DFT (PBEsol) gives a sheet of GeBiSbTe4 (+1.2% biaxial strain in its plane) (remark: doubtful) a VBM depth below vacuum of 5.2 eV.
r2SCAN meta-GGA gives a sheet of SnSe (+6% biaxial strain in its plane) (remark: doubtful: it relaxed to a cell whose proportions differ from the given one's by over 8%) a VBM depth below vacuum of 5.2 eV.